Calculated properties

A neutral sulfur-site vacancy (site 3 of 3) in CdS (space group R3m, #160) (24-atom cell, S-rich) was studied in DFT-PBEsol, where its defect formation energy equals 2.82 eV.
Within WC, cesium at the barium position in cubic BaF₂ (space group Fm-3m, #225) (1 in 8) is found to have a net spin moment of the cell of 1 μB and a largest spin moment on one atom of 0.076 μB.
A (100)-oriented slab of Hf₂In₅ (about 10 Å thick, with Mg for the outermost In) was studied in HSE12, where its work function equals 3.63 eV.
Within DFT-HSE06, Y4SiSe3 (space group I4/mmm) is found to have a calculated band gap of 0.00 eV.